First-principles data

r²SCAN+SOC run on C11H10Cu2I2N2S (#2) finished: r2SCAN band gap with spin-orbit coupling = 1.71 eV